| Compound | Symmetry | Case | Theory | Remark | Result |
|---|---|---|---|---|---|
| Al1 Ge7 Zr4 | I-4m2 | (116) face | the study of adsorption in HSE06 (starting from r2SCAN's structures) | - | DFT-HSE06 adsorption energy of atomic hydrogen -0.45 eV; HSE06 adsorption energy of OH -1.509 eV; HSE06-calculated ΔE_H* − ΔE_OH* 1.06 eV |
| Ti2CuSb3 | P-4m2 | (001) surface | the study of adsorption in HSE06 (starting from r2SCAN's structures) | - | DFT-HSE06 adsorption energy of atomic hydrogen -0.06 eV |
| ZrS3 | P21/m | (001) surface | the study of adsorption in HSE06 (starting from r2SCAN+rVV10's structures) | - | DFT-HSE06 adsorption energy of atomic hydrogen 1.15 eV |
| Cu4 O2 P4 Th3 | I4/mmm | (107) face | the study of adsorption in HSE06 (starting from r2SCAN's structures) | - | DFT-HSE06 adsorption energy of atomic hydrogen -0.52 eV |
| Al2 La1 Rh2 | P4/nmm | (112) face | the study of adsorption in HSE06 (starting from r2SCAN's structures) | - | DFT-HSE06 adsorption energy of atomic hydrogen -0.94 eV; DFT-HSE06 adsorption energy of atomic sulfur -2.157 eV; hydrogen adsorption energy minus sulfur adsorption energy with the HSE06 hybrid functional 1.22 eV |
| Os1 Ta2 Tc1 | Fm-3m | (110) face | the study of adsorption in HSE06 (starting from r2SCAN's structures) | - | DFT-HSE06 adsorption energy of atomic hydrogen -1.135 eV |
| Ca1 Cu4 La1 | Immm | (011) face | the study of adsorption in HSE06 (starting from r2SCAN's structures) | - | DFT-HSE06 adsorption energy of atomic hydrogen -0.721 eV |
| clinopyroxene CaZnGe2O6 | - | (110) face | the study of adsorption in HSE06 (starting from r2SCAN's structures) | - | DFT-HSE06 adsorption energy of atomic hydrogen 0.70 eV |
| hexagonal NbB2 | - | (0001) face | the study of adsorption in HSE06 (starting from r2SCAN's structures) | - | DFT-HSE06 adsorption energy of atomic hydrogen -1.22 eV |
| L10 CuAu | P4/mmm | (101) face | the study of adsorption in HSE06 (starting from r2SCAN's structures) | - | DFT-HSE06 adsorption energy of atomic hydrogen -0.01 eV; DFT-HSE06 adsorption energy of atomic sulfur -0.56 eV; hydrogen adsorption energy minus sulfur adsorption energy with the HSE06 hybrid functional 0.55 eV |
| O4 Sr1 Ta2 | Pbcm | (010) face | the study of adsorption in HSE06 (starting from r2SCAN's structures) | at this coverage | DFT-HSE06 adsorption energy of atomic hydrogen 0.16 eV |
| Cu1 Ga2 Ru1 | Fm-3m | (110) face | the study of adsorption in HSE06 (starting from r2SCAN's structures) | - | DFT-HSE06 adsorption energy of atomic hydrogen -0.43 eV; DFT-HSE06 adsorption energy of atomic nitrogen 1.34 eV; hydrogen adsorption energy minus nitrogen adsorption energy with the HSE06 hybrid functional -1.772 eV |